Simulation summary

The band of the Mo-O stretch of O bonded to Mo (one mode per cell) at the reacting site before the step O-MoOCl3* + H2O → O-MoOCl2(OH)* + HCl (earlier: MoOCl4 binds at O-H and loses Cl as HCl) on α-cristobalite SiO2(101) with a single-silanol density of 4.9 nm⁻² (cell area 1.6 nm²) was studied in DFT (PBEsol) (remark: not checked against measurements), where its absolute IR intensity A per cell (E-field perpendicular to the surface) equals 10 km/mol.
A Zn atom (bonded to 3 O; to 4 O without the defect; 3.34 Å from the defect) at an O vacancy holding two H (charge +2; as one H on metal and a hydroxyl; the missing O was bonded to 2 Ga and 1 Zn; nearest metals Ga at 1.9 Å, Ga at 1.9 Å, Ga at 2.9 Å, Zn at 3.0 Å and Zn at 3.3 Å) in amorphous GaZnO_x (Ga/Zn = 1/2) was studied in r2SCAN meta-GGA (remark: such values missed their lab check; a learned potential made the glass), where its ⁶⁷Zn quadrupole coupling constant (C_Q) equals 51.7 MHz and its EFG asymmetry parameter η equals 0.07.
Within DD-r²SCAN, Al on Zr's site next to W on Hf's site in HfZrO4 (Pc) (an ordered alloy, in its lowest form at each charge) (remark: the supercell may bias an open shell's anisotropy; not checked against measurements) is found to have a ∂E^f/∂ε_biax, (001) plane, tensile ε > 0, q = -1, E_F = VBM of 104 meV/% and a dE_f/dε (uniaxial stress ∥ [100], tensile ε > 0, q = -1, E_F = E_VBM) of 23 meV/%.
Si2H6* → 2 SiH3* over Ni-covered, Si-terminated NiSi2(111) at an Ni density of 15.6 nm⁻² (surface cell area 1.15 nm²) was studied in optB88-vdW//rev-vdW-DF2 (remark: the same calculation in rev-vdW-DF2 missed its lab check on clean surfaces' barriers; the surface itself rearranges), where its activation barrier for the back reaction starting from separately adsorbed products equals 1.32 eV and its E_a,app (from the gas-phase reactant) equals -1.74 eV.
Within transition-state theory on HSE06-D3(BJ)//r²SCAN+rVV10 with a ωB97M-V cluster correction, the reaction SiCl4(g) → SiCl3* + Cl* (dissociative adsorption) at the two atoms of one dimer (bare Ge and bare Ge) on otherwise Cl-covered Ge(001)-2×1 (2.56 nm² cell) (remark: r2SCAN+rVV10 missed its lab check on barriers) is found to have a log10(rate/s⁻¹) per free site from the gas at 1 Torr, 300 °C of -2.4, a log10(rate/s⁻¹) per free site from the gas at 1 Torr, 400 °C of -1.8, a log10(rate/s⁻¹) per free site from the gas at 1 Torr, 500 °C of -1.4, a log10 of the surface reaction rate constant in s⁻¹, starting from the adsorbed state, at 300 °C of 2.5, a log10 of the surface reaction rate constant in s⁻¹, starting from the adsorbed state, at 400 °C of 3.9 and a log10 of the surface reaction rate constant in s⁻¹, starting from the adsorbed state, at 500 °C of 5.0.
The band of the antisymmetric Ge-H stretch of GeH3 bonded to Si (4 modes per cell) at the reacting site after the step Ge2H6(g) → GeH3* + GeH3* (at two neighbouring top atoms (bare Si and bare Si)) on otherwise H-terminated Si(111) (cell area 1.2 nm²) was studied in DFT (PBEsol) (remark: the product may have lower forms), where its mean harmonic wavenumber weighted by IR intensity equals 2084 cm⁻¹.
the oxidation of the Si–H bond in the silicon cluster model Si(SiH3)2(OH)–H by aqueous H2SO5 (3 additional explicit water molecules, 1 M preassociated etchant, stepwise oxidation) was studied in r²SCAN-D4/SMD//B3LYP-D4 (remark: this method missed its lab check), where its ΔG_RC relative to isolated reactants (T = 25 °C) equals 15.6 kJ/mol, its ΔG(separated reactants → TS1) for Si-O formation with 2 H transfers at 25 °C equals 64.0 kJ/mol, its ΔG_IM relative to the sum of the isolated reactants (adduct intermediate, T = 25 °C) equals 36.3 kJ/mol, its Gibbs energy of TS II relative to the separated reactants, H–O bond formation, Si–H bond cleavage, O–O bond cleavage and 2 H transfers, 25 °C equals 76.1 kJ/mol and its relative Gibbs energy of the post-reaction complex (25 °C, separated reactants as zero) equals -422.1 kJ/mol.
HfO2 + 12.5 at.% Ti (cation basis), orthorhombic Pbca, antipolar (film constrained in plane to the (001) net of the polar phase, biaxially strained by -2%, own lowest-energy orientation, alloy modeled by one Hf28Ti4O64 SQS) was studied in DFT-LDA (remark: not checked against measurements), where its total energy relative to the ferroelectric orthorhombic (Pca2_1) film equals -43.4 meV per formula unit.
The Cd_Nb defect in trigonal lithium niobate was studied in DD-RSH-CAM, where its r_min(Cd–O), charge state q = +3 equals 2.12 angstrom, its distance of the Cd atom from the lattice site, charge +3 equals 0.46 angstrom, its r_min(Cd–O), charge state q = +1 equals 2.13 angstrom, its distance of the Cd atom from the lattice site, charge +1 equals 0.30 angstrom, its r_min(Cd–O), charge state q = -2 equals 2.15 angstrom and its distance of the Cd atom from the lattice site, charge -2 equals 0.10 angstrom.
Within harmonic transition-state theory on rev-vdW-DF2, the reaction Hf(N(CH3)2)3(Cp)* + H* → Hf(N(CH3)2)3* + CpH* on Hf/N-terminated HfN(100) (remark: this method missed its lab check on barriers; the path may rise further; only an estimate, as no saddle converged) is found to have a log10 of the forward rate constant in s⁻¹ at 200 °C, per site at unit coverages of -16.4, a log10 of the forward rate constant in s⁻¹ at 300 °C, per site at unit coverages of -11.6, a log10 of the forward rate constant in s⁻¹ at 400 °C, per site at unit coverages of -8.1 and a log₁₀(k_−1/s⁻¹), reverse step, per site with θ = 1 for each reacting adsorbate, T = 300 °C of -15.5.
Within r²SCAN+rVV10, the ligand transfer F* + Si(CH3)4 → CH3* + SiF(CH3)3, which hands CH3 to a top Zr atom (originally bonded to 6 F) on amorphous-state ZrF4 (1.39 nm² surface cell) (remark: this method missed its lab check on barriers; one site of one small amorphous model) is found to have an activation energy from the adsorbed state of 1.56 eV, a saddle-point energy relative to the separated reactants of 1.08 eV, a reverse activation energy from the adsorbed products of 1.26 eV and an effective barrier including desorption, defined as the largest rise from any state to a later state of 1.56 eV.
Within a mean-field microkinetic model on rev-vdW-DF2 (worse than guessing on published processes), thermal ALD of MoSi2 on Mo/Si-terminated tetragonal MoSi2(110) from Mo(C6H6)2, then Si3H8 (doses: 10 Pa for 2 s then 100 Pa for 10 s, with 5 s purges) (remark: this model missed its lab check; the model has no sink for the precursor's carbon, so any that stays limits growth; no growth of MoSi2; that may be false, as this functional puts deposition too far uphill) is found to have a net Mo atom uptake per ALD cycle at 100 °C of 0.00 atoms/nm² and a net Si atom uptake per ALD cycle at 100 °C of 0.00 atoms/nm².